Computed values

1. Al2AsBi (I-42d): LDA calculated band gap 0.96 eV
2. CuIrS2 (C2/m), (001) surface, 12.2 Å film: HSE06 calculated band gap 1.25 eV
3. GaN, (110) film, about 8 Å thick, with In for the outermost Ga: vdW-DF3-opt1 calculated band gap 0.00 eV
4. beta-GaNaO2: HSE06 calculated band gap 4.65 eV
5. AuScBaS3(110) (Cmcm, No. 63), film thickness 3.8 Å: HSE06 calculated band gap 2.59 eV
6. Ni2CuAl4 (R-3m): LDA calculated band gap 0.00 eV
7. Pt2Pd3Zn2 (C2/m), (100) surface, 8.7 Å film: mBEEF calculated band gap 0.00 eV
8. Cu2Fe3Ni3 (Cmmm, No. 65): AM05 calculated band gap 0.00 eV
9. RbLi2F3 (Immm), (100) surface, 5.8 Å film: HISS calculated band gap 8.34 eV
10. Ni3Pd2GeSi3(010) (Amm2, No. 38), film thickness 10.7 Å: PBEsol+DMFT calculated band gap 0.00 eV
11. WSeTe (C2/m, No. 12), 2D form, 4 monolayers: HSE06+D3(BJ) calculated band gap 0.00 eV
12. Ga2NiRhSr(100) (I-4m2, No. 119), film thickness 8.2 Å: PBEsol+DMFT calculated band gap 0.00 eV